Computed values

PBEsol predicts that K5NaSb2 (space group P3m1) has a formation energy referenced to the P63/mmc phases of Na3Sb and K3Sb of 20.11 meV atom⁻¹. PW91 predicts that Ag3NbO4 (space group C2/c) has a formation energy per atom of -1.23 eV per atom. LDA gives the (110) surface of In (space group Im-3m) (7.9 Å film) (remark: doubtful) a DOS within ~0.2 eV of EF of 0.442 states/eV per atom. PBE+D3(BJ) predicts that neutral antisite S on the Ag sublattice (3-fold site) in Ag2S (space group Cmcm) (S-rich chemical potentials, 24 atoms per supercell, biaxial ε∥ = -1% in (001)) (remark: doubtful: it includes the strain energy of another functional's geometry) has a formation energy of 0.97 eV. LDA gives N substituting for O in rocksalt SrO (1 out of 16) a net spin magnetization integrated over the cell of 1 Bohr magnetons. r²SCAN+rVV10 gives CdPbO2 (space group P4mm) a cell volume per atom of 17.5 A^3/atom. PBE gives C substituting for N in Ca2NH (space group P-3m1) (1 out of 9) (remark: doubtful) a highest spin moment of any atom of 0.532 Bohr magnetons. PBEsol predicts that the (010) surface of ZrGe2 (space group Cmcm) (7.4 Å film) has a specific surface energy of 1.45 J/m2.